At the DFT-PBEsol level, rutile TiO2 with 1 Ge for Ti in 8 formula units (stress-free, space group C2/m, the ideal rutile cell's axes a ≤ b) (remark: the same calculation in PBEsol on the r2SCAN+rVV10 structure missed its lab check) shows a high-frequency dielectric constant along a of 6.76, an optical dielectric constant along the b axis of 6.76 and an ε<sub>∞</sub> along c of 8.14.

At the r²SCAN+rVV10 level, trimethylaluminium adsorbed on a full inhibitor layer of acetic acid (bound by AcOH + OH* → C2H3O2* + H2O; 3.4 per nm²), less one molecule per cell, on a-SiO<sub>2</sub> with an OH site density of 4.1 sites/nm² (surface cell area 1.45 nm²) (remark: not checked against measurements; one patch of a glass that a learned potential made; the slab has a lower form) shows an adsorption energy of the intact molecule, negative when bound of -1.13 eV.

At the DFT-PBEsol level, the Si adatom on the Si/Y-terminated (001) surface of CrB-type YSi (non-reconstructed surface) (remark: the same calculation in r2SCAN missed its lab check on pure metals' adatoms; this ideal face wouldn't be stable in equilibrium) shows an energy barrier to migration parallel to [100] of 1.88 eV and a barrier height for migration crosswise to [100] of 1.88 eV.

According to r²SCAN-D4//PBE0-D3(BJ), the gas-phase reaction Si2Cl6 → SiCl4 + SiCl2 (remark: the same calculation in ωB97M-V missed its lab check on main-group barriers) has an Eyring activation enthalpy at 298 K (single step) of 190.5 kJ/mol.

At the ωB97X-D3(BJ) level, gaseous AlH(OH2) (name: aquahydridoaluminium) (remark: a structure keeps a stray imaginary mode) shows a ZPE correction of 0.788 eV and a maximum harmonic wavenumber ν̃_max of 3951 cm-1.

According to r²SCAN with spin–orbit coupling + Boltzmann transport with a constant relaxation time, LuRuB2 (Pnma) (r2SCAN structure, axes b < a < c) (remark: the same calculation in r2SCAN missed its lab check on Hall coefficients for a constant mean free path) has an ordinary R<sub>H</sub> (B ∥ a, B → 0, 295 K) of 3.71 ×10⁻¹⁰ m³/C, a 295 K ordinary Hall coeff. (low field, B along b, − for electrons, + for holes) of 6.97 ×10⁻¹⁰ m³/C, an ordinary weak-field Hall coefficient at 295 K with the field along the c axis (negative for electron-like carriers) of 4.84 ×10⁻¹⁰ m³/C and a 295 K ordinary Hall coeff. (low field, avg. over directions, − for electrons, + for holes) of 5.17 ×10⁻¹⁰ m³/C.

According to DFT-HSE06, interstitial yttrium in Si (silicon) (charge 0, spin 3/2, about Td symmetry, nucleus: Si with 4 Si at 2.30 to 2.50 Å and 1 Y at 2.57 Å, 2.57 Å from the atom with the most spin, mean of 4 alike) (remark: the ground state is unsure; probably depends on the cell's size; the isotropic part lacks core polarization) has a ²⁹Si HFC A<sub>xx</sub> (principal value of smallest magnitude) of -24.4 MHz, a median-magnitude eigenvalue of A(²⁹Si) of -24.4 MHz and a ²⁹Si principal hyperfine coupling constant of largest magnitude of -27.8 MHz.

According to DFT-PBEsol, the hcp Os(0001) / hcp Ru(0001) junction (listed from the bottom up, strained by up to 0.6%, close-packed rows parallel) (remark: the same calculation in r2SCAN missed its lab check; an idealized interface) has a W<sub>ad</sub> of the Os/Ru interface with Os below of 6.55 J m-2.

According to r²SCAN+rVV10, the reaction Si-C + H2 → Si-H + H-C of one molecule with one Si-C bond in hydrogenated amorphous SiCN with 39 atomic percent hydrogen (simulated as Si<sub>36</sub>N<sub>22</sub>C<sub>28</sub>H<sub>54</sub>) (for one 1.92 Å Si–C bond selected for low transition-state energy, attacked Si coordinated by 2 N and 2 C, leaving C by 1 H and 3 Si, at 93°, 102° and 146° to the breaking bond) (remark: this method missed its lab check on reaction energies; the glass is a bond-switching model) has a reaction free energy ΔG (T = 25 °C, p = 1 bar for each gas) of 0.26 eV, a reaction free energy ΔG (T = 400 °C, p = 1 bar for each gas) of 0.76 eV and a reaction free energy ΔG (T = 900 °C, p = 1 bar for each gas) of 1.44 eV.

According to DFT-r2SCAN, wurtzite AlN containing 16.7 at.% gadolinium relative to total cations ((0001)-oriented film at 0% biaxial strain, single Al<sub>40</sub>Gd<sub>8</sub>N<sub>48</sub> special quasirandom structure) (remark: not checked against measurements) has a cell length a of 3.232 Å and a unit-cell edge c of 5.114 Å.

According to r²SCAN+rVV10, a 4-atom Pt cluster on the bare TiN(100) surface (not reacted with the substrate) (remark: this method missed its lab check; a larger cell may hold a lower, longer shape) has an energy of the heaped or upright form less the flat-lying form of -0.41 eV.

According to rev-vdW-DF2, SiIOH* → SiOH* + I* on the Si-terminated Mo<sub>3</sub>Si(110) surface has a Si-I bond length in the transition state (breaking bond) of 3.10 Å, a magnitude of the imaginary vibrational wavenumber at the saddle point, slab kept rigid of 120 cm-1, a q<sub>Bader</sub>(ads) at the TS of -0.32 e and a ΔZPE‡ (forward) of -0.02 eV.

At the CCSD(T)//ωB97X-D3(BJ) level, the gas-phase ion-pair formation e⁻ + SiO(OH) → Si(OH)⁺ + O⁻ + e⁻ (remark: not checked against measurements) shows a thermochemical threshold at 0 K of 10.89 eV.

According to one-shot HSE06 on r²SCAN+rVV10 orbitals and geometries, a free-standing (100) film of 12 cation layers cut from polar orthorhombic (Pmn21) HfO2 (indexed on a 3.4 × 5.1 × 3.8 Å cell, bare) (remark: not checked against measurements) has a specific surface energy (mean of both faces) of 1.8 J m-2, an energy above the bulk monoclinic (P21/c) polymorph of 504.5 meV per cation and a parent-crystal ΔE vs. bulk monoclinic (P21/c) of 136.2 meV per cation.

According to scalar-relativistic ωB97M-V, an isolated system of two neutral silicon atoms (lowest electronic state found, relative to the separated-atom limit) (remark: not checked against measurements) has an interatomic potential at 1.5 Å of 4.556 eV, an interatomic potential at 1.6 Å of 1.693 eV, an interatomic potential at 1.8 Å of -1.478 eV and an interatomic potential at 2 Å of -2.861 eV.

At the harmonic transition-state theory on optB88-vdW//rev-vdW-DF2 level, the H-transfer step from adsorbed CH<sub>3</sub>OH to the Ir(211) surface, CH<sub>3</sub>OH* → CH<sub>3</sub>O* + H* (remark: the same calculation in rev-vdW-DF2 missed its lab check on barriers) shows a 200 °C forward rate constant, log10(k/s⁻¹) of 8.3, a 300 °C forward rate constant, log10(k/s⁻¹) of 9.1, a 400 °C forward rate constant, log10(k/s⁻¹) of 9.6, a log10 of the reverse rate coefficient in s⁻¹ per surface site at 300 °C, for unit coverages of the reacting species of 2.1 and a reactive sticking coefficient at 300 °C (log10) of -0.1.